Simulation summary

Formula & Symmetry & Method & Result \\
\hline
Au3 Mg3 Sr1 & P6_3/m & DFT (r2SCAN) & Au-site V_zz 28.8 ×10²¹ V/m²; electric field gradient asymmetry η at the gold nucleus 0.22; abs(C_Q) for Au 381 MHz; highest ν_NQR(Au) 192 MHz \\
Ir1 Mg8 Sn2 & Immm & DFT (r2SCAN) & Ir-site V_zz -14.5 ×10²¹ V/m²; electric field gradient asymmetry η at the iridium nucleus 0.23; abs(C_Q) for Ir 287 MHz; highest ν_NQR(Ir) 145 MHz \\